Simulation summary

O vacancy with added 2 H near the interface of nitrided SiO2 on the polar faces of 4H-SiC, 0.9 Å into the amorphous SiO2 from interface 1, the Si face, (0001), of 4H-SiC against nitrided SiO2; hybrid DFT (HSE06) (remark: one site in one model); net spin moment (charge state 0): 0.00 μB